Formula, Symmetry, Method, Remark, Heat of formation [eV/atom]
ordered Cs0.5Na0.5I, P4/nmm, optB86b-vdW, -, -1.66
Nb-Cd-Ag compound Nb6Cd3Ag, Amm2, PBEsol, -, 0.09
Sc2InF7 (scandium indium fluoride), Cmmm, SG4, doubtful: it includes the strain energy of another functional's geometry, -3.38
LaCdAsO, P4/nmm, PBEsol, -, -1.83
Ba-Ga compound Ba2Ga, I4/mcm, HSE06, -, -0.22
Mg-In-Hf-Ir compound Mg2InHf3Ir6, Immm, r²SCAN+rVV10, -, -0.82
Ba2CuZnSn2, P-6m2, optB88-vdW, -, -0.49
Zr3NiAgCuAl3, P-6, vdW-DF2, -, -0.44
Zr-Au-Ag compound Zr2AuAg, I4/mmm, PBEsol, -, -0.32
CaPtP (calcium platinum phosphide), I41md, r2SCAN, -, -1.28
CuInCl4 (copper indium chloride), I-4, PET-OMAD-S (machine-learned potential), -, -0.86
CdTlN3O6, R3, PBEsol, -, -0.52
HfSSe, P3m1, rVV10, -, -1.48
ordered MoSi0.75Ge0.25, C2/m, PET-MAD-S 1.6 (machine-learned potential), -, -0.11
Au-Li-Ag-Zn compound Au6LiAgZn4, I4/mmm, mBEEF, doubtful: it includes the strain energy of another functional's geometry, -0.30
Sc2TiGaC (scandium titanium gallium carbide), P4/mmm, PET-OMat-S (machine-learned potential), -, -0.65